Calculated properties

MgO (Fm$\bar{3}$m), P at the Mg position (PMg), q = +3, no scattering by free electrons or holes
functional: HSE06 (partly with r²SCAN force constants) + T-matrix and Boltzmann transport
remark: the same calculation in r2SCAN missed its lab check on dopants that give free carriers; the defect's scattering is probably a little low
threshold defect concentration (lowering the lattice thermal conductivity at 300 K by 10%): 3.5e+19 cm⁻³
threshold defect concentration (lowering the lattice thermal conductivity at 300 K by 50%): 7.1e+20 cm⁻³

zinc-blende GaAs (F$\bar{4}$3m), W at the Ga position (WGa), +1 charge state with 2 unpaired e⁻, excluding scattering by free carriers
functional: PBEsol (partly with r²SCAN force constants) + T-matrix and Boltzmann transport
remark: the same calculation in r2SCAN missed its lab check on dopants that give free carriers; the defect's scattering is probably a little low; leaves out scattering by the defect's spin or reorientation
threshold defect concentration (lowering the lattice thermal conductivity at 300 K by 10%): 9.9e+18 cm⁻³
threshold defect concentration (lowering the lattice thermal conductivity at 300 K by 50%): 1.7e+20 cm⁻³

zinc-blende AlSb, B at the Sb position (BSb), q = -2, no scattering by free electrons or holes
functional: HSE06 (partly with r²SCAN force constants) + T-matrix and Boltzmann transport
remark: the same calculation in r2SCAN missed its lab check on dopants that give free carriers; the defect's scattering is probably a little low
threshold defect concentration (lowering the lattice thermal conductivity at 300 K by 10%): 2.8e+18 cm⁻³
threshold defect concentration (lowering the lattice thermal conductivity at 300 K by 50%): 5.5e+19 cm⁻³

diamond-cubic Ge, Au on a lattice site (AuGe), q = -1, no scattering by free electrons or holes
functional: r²SCAN + T-matrix and Boltzmann transport
remark: this method missed its lab check on dopants that give free carriers; rough, as its electronic state depends on the k-points; sensitive to a small gap between the defect's levels
threshold defect concentration (lowering the lattice thermal conductivity at 300 K by 10%): 1.8e+18 cm⁻³
threshold defect concentration (lowering the lattice thermal conductivity at 300 K by 50%): 4e+19 cm⁻³

α-Ga$_2$O$_3$, N at the O position (NO), -1 charge state, excluding phonon scattering by free carriers, isotropic average
functional: PBEsol (partly with r²SCAN force constants) + T-matrix and Boltzmann transport
remark: the same calculation in r2SCAN missed its lab check on dopants that give free carriers; the defect's scattering is probably a little low
threshold defect concentration (lowering the lattice thermal conductivity at 300 K by 10%): 5.7e+20 cm⁻³

diamond cubic Si (Fd$\bar{3}$m), Se on a lattice site (SeSi), net charge: +1, unpaired electrons: 1, free-carrier scattering omitted
functional: PBEsol (partly with r²SCAN force constants) + T-matrix and Boltzmann transport
remark: the same calculation in r2SCAN missed its lab check on dopants that give free carriers; leaves out scattering by the defect's spin or reorientation; from a small supercell, whose images affect the defect strongly
threshold defect concentration (lowering the lattice thermal conductivity at 300 K by 10%): 4.9e+18 cm⁻³
threshold defect concentration (lowering the lattice thermal conductivity at 300 K by 50%): 1e+20 cm⁻³

beta-SiC, Ba at the Si position (BaSi), +2 charge state with 4 unpaired e⁻, excluding scattering by free carriers
functional: PBEsol (partly with r²SCAN force constants) + T-matrix and Boltzmann transport
remark: the same calculation in r2SCAN missed its lab check on dopants that give free carriers; the defect's scattering is probably a little low; leaves out scattering by the defect's spin or reorientation; may not be converged in the phonon mesh
threshold defect concentration (lowering the lattice thermal conductivity at 300 K by 10%): 2.4e+18 cm⁻³
threshold defect concentration (lowering the lattice thermal conductivity at 300 K by 50%): 3.7e+19 cm⁻³

ZnInGaO$_4$ (R3m), Be at the In position (BeIn), ordered cell, defect charge -1, Be in a relaxed off-center position, no phonon scattering by free carriers, direction-averaged
functional: HSE06 (partly with r²SCAN force constants) + T-matrix and Boltzmann transport
remark: the same calculation in r2SCAN missed its lab check on dopants that give free carriers; the defect's scattering is probably a little low; the real, disordered material conducts heat much less well
threshold defect concentration (lowering the lattice thermal conductivity at 300 K by 10%): 4.6e+19 cm⁻³
threshold defect concentration (lowering the lattice thermal conductivity at 300 K by 50%): 8.3e+20 cm⁻³